First-principles data

Within r²SCAN, Sr2Ir2In (C2/c) is found to have a shear modulus μ of 32 GPa and a Young's modulus E of 84 GPa.
Suzuki-type Li6MgBr8 (Fm-3m) was studied in r²SCAN, where its shear modulus μ equals 16 GPa and its Young's modulus E equals 40 GPa.
SrPt6P2 (Pa-3) was studied in r²SCAN, where its shear modulus μ equals 53 GPa and its Young's modulus E equals 144 GPa.
Within r²SCAN, LiSr3TaO6 (R-3c) is found to have a shear modulus μ of 53 GPa and a Young's modulus E of 136 GPa.
Y4SnTe3 (Cmmm) was studied in LDA, where its shear modulus μ equals 37 GPa and its Young's modulus E equals 93 GPa.
Within r²SCAN, Sc3RuSi3 (Pnma) is found to have a shear modulus μ of 78 GPa and a Young's modulus E of 193 GPa.
fluorite-type cobalt disilicide was studied in r²SCAN, where its shear modulus μ equals 80 GPa and its Young's modulus E equals 212 GPa. In experiments on it, the Young's modulus is 160 GPa.
Within r2SCAN+rVV10, sodium trivanadate (P2_1/m) is found to have a shear modulus μ of 38 GPa and a Young's modulus E of 94 GPa.